Simulation summary

compound; system; method; result
monoclinic polymorph of HfO2 (space group P21/c); pinned to the (011) surface mesh of the polar phase at -1% biaxial strain, own lowest-energy film orientation; r2SCAN+rVV10; "β angle 95.5 degrees; unit-cell volume per cation site 35.30 Å³; σ_in-plane, mean (+ tensile, − compressive) 7.9 GPa"
monoclinic (P21/c) HfO2 with Al on 12.5% of the cation sites and compensating vacancies on 3.12% of the O sites, with the dopants clustered on neighbouring sites; stress-free, Hf28Al4O62 cell; r2SCAN+rVV10; "β angle 100 degrees; unit-cell volume per cation site 33.51 Å³"
P21/c HfO2 with 18.8% of the cations replaced by Ga, charge-balanced by O vacancies at 4.69% site concentration; no applied stress, one SQS realization with cell contents Hf26Ga6O61; r2SCAN+rVV10; "β angle 99.3 degrees; unit-cell volume per cation site 33.69 Å³"
monoclinic (P21/c) Hf0.5Zr0.5O2 with Y on 6.25% of the cation sites and F on 3.12% of the anion sites; stress-free, one quasi-random Hf15Zr15Y2O62F2 cell; r2SCAN+rVV10; "β angle 99.2 degrees; unit-cell volume per cation site 35.07 Å³"
monoclinic P21/c HfO2 co-doped with In (12.5%) and Nb (12.5%) on the cation sublattice; no applied stress, one SQS realization with cell contents Hf24In4Nb4O64; r2SCAN+rVV10; "β angle 99.0 degrees; unit-cell volume per cation site 34.16 Å³"
monoclinic polymorph of ZrO2 (space group P21/c); cell relaxed to zero stress; r2SCAN+rVV10; "β angle 99.2 degrees; unit-cell volume per cation site 35.04 Å³"
monoclinic (P21/c) ZrO2 with Sc on 3.12% of the cation sites and V on 3.12% of the cation sites; stress-free, one quasi-random Zr30ScVO64 cell; r2SCAN+rVV10; "β angle 99.1 degrees; unit-cell volume per cation site 34.97 Å³"
monoclinic (P21/c) HfO2 with Ce on 6.25% of the cation sites; stress-free, one quasi-random Hf30Ce2O64 cell; r2SCAN+rVV10; "β angle 99.1 degrees; unit-cell volume per cation site 34.80 Å³"
monoclinic polymorph of Hf0.5Zr0.5O2 (space group P21/c); in-plane lattice fixed to the polar phase's (001) plane at -2% biaxial strain, most stable orientation of this phase, one Hf16Zr16O64 special quasirandom structure; r2SCAN+rVV10; "β angle 98.0 degrees; unit-cell volume per cation site 33.64 Å³; σ_in-plane, mean (+ tensile, − compressive) -9.9 GPa"
monoclinic (P21/c) HfO2 where Al and Si occupy 6.25% and 3.12% of the cation sites and compensating vacancies occupy 1.56% of the O sites; no applied stress, one SQS realization with cell contents Hf29Al2SiO63; r2SCAN+rVV10; "β angle 99.2 degrees; unit-cell volume per cation site 33.99 Å³"
monoclinic P21/c HfO2 co-doped with Ga (12.5%) and Ta (12.5%) on the cation sublattice; no applied stress, one SQS realization with cell contents Hf24Ga4Ta4O64; r2SCAN+rVV10; "β angle 98.6 degrees; unit-cell volume per cation site 33.56 Å³"
P21/c HfO2 with 9.38% of the cations replaced by Sr, charge-balanced by O vacancies at 4.69% site concentration; no applied stress, one SQS realization with cell contents Hf29Sr3O61; r2SCAN+rVV10; "β angle 98.5 degrees; unit-cell volume per cation site 35.19 Å³"